{"formula": "amorphous Ga-Zn-O with Ga:Zn = 2:1", "case": "O atom (bonded to 1 Ga and 2 Zn; to 2 Ga and 2 Zn without the defect; 2.51 Å from the defect) at an O vacancy holding one H (charge -1; as H on metal; the missing O was bonded to 2 Ga and 2 Zn; nearest metals Ga at 1.1 Å, Ga at 1.7 Å, Zn at 2.5 Å, Ga at 3.2 Å and Zn at 3.4 Å)", "xc": "LAK on r2SCAN geometries", "remark": "such values missed their lab check; a learned potential made the glass; metals trap two of the electrons, and in HSE06 such forms are almost never as stable as charge +1; includes a lasting rearrangement of the glass", "¹⁷O C_Q [MHz]": 4.26}
{"formula": "amorphous mixed oxide of indium, gallium and zinc in the atomic proportions 3:1:2", "case": "O atom (bonded to 3 In and 1 Zn at 1.99 to 2.24 Å), quenched structure 4, no defects", "xc": "r2SCAN with semicore states", "remark": "such values missed their lab check; a learned potential made the glass", "¹⁷O C_Q [MHz]": 2.67}
{"formula": "amorphous mixed oxide of indium, gallium and zinc in the atomic proportions 1:1:2", "case": "O atom (bonded to 2 Ga and 1 Zn at 1.83 to 2.00 Å), quenched structure 1, no defects", "xc": "r2SCAN with semicore states", "remark": "such values missed their lab check; a learned potential made the glass", "¹⁷O C_Q [MHz]": 4.78}
{"formula": "InGaZnO₄ in a low-density amorphous state at 5.24 g/cm³", "case": "O atom (bonded to 1 In, 2 Ga and 1 Zn; to 1 In, 1 Ga and 2 Zn without the defect; 3.51 Å from the defect) at interstitial H (charge -1; as a hydroxyl; nearest metals In at 2.6 Å, Zn at 2.6 Å, Ga at 3.0 Å, Ga at 3.0 Å and Ga at 3.1 Å)", "xc": "LAK on r2SCAN geometries", "remark": "such values missed their lab check; a learned potential made the glass; metals trap two of the electrons, and in HSE06 such forms are almost never as stable as charge +1", "¹⁷O C_Q [MHz]": -2.30}
{"formula": "amorphous mixed oxide of indium, gallium and zinc in the atomic proportions 2:3:1", "case": "O atom (bonded to 1 In, 1 Ga and 1 Zn; 3.05 Å from the defect) at an O vacancy (charge +2; the missing O was bonded to 2 In, 1 Ga and 1 Zn; nearest metals Ga at 1.7 Å, Zn at 2.1 Å, In at 2.4 Å, In at 2.5 Å and In at 3.5 Å)", "xc": "LAK on r2SCAN geometries", "remark": "such values missed their lab check; a learned potential made the glass; includes a lasting rearrangement of the glass", "¹⁷O C_Q [MHz]": 4.66}
{"formula": "amorphous mixed oxide of indium, gallium and zinc in the atomic proportions 1:4:1", "case": "O atom (bonded to 1 In and 3 Ga; 3.99 Å from the defect) at an O vacancy holding one H (charge +1; as H on metal; the missing O was bonded to 3 Ga; nearest metals Ga at 1.8 Å, Ga at 2.0 Å, Ga at 2.1 Å, Ga at 2.8 Å and Ga at 3.4 Å)", "xc": "HSE06 on r2SCAN geometries", "remark": "such values missed their lab check; a learned potential made the glass", "¹⁷O C_Q [MHz]": 2.84}
{"formula": "amorphous In-Zn-O with In:Zn = 2:1", "case": "O atom (bonded to 4 In; 2.69 Å from the defect) at an O vacancy (charge +2; the missing O was bonded to 3 In; nearest metals In at 2.1 Å, In at 2.6 Å, In at 3.4 Å, In at 3.5 Å and In at 3.5 Å)", "xc": "r2SCAN", "remark": "such values missed their lab check; a learned potential made the glass", "¹⁷O C_Q [MHz]": -3.88, "η (EFG)": 0.71}
{"formula": "amorphous form of Ga₂O₃", "case": "O atom (bonded to 3 Ga; to 4 Ga without the defect; 2.63 Å from the defect) at an O vacancy (charge +2; the missing O was bonded to 3 Ga; nearest metals Ga at 2.1 Å, Ga at 2.4 Å, Ga at 3.0 Å, Ga at 3.2 Å and Ga at 3.5 Å)", "xc": "HSE06 on r2SCAN geometries", "remark": "such values missed their lab check; a learned potential made the glass; the structure isn't a minimum in HSE06; includes a lasting rearrangement of the glass", "¹⁷O C_Q [MHz]": 6.47}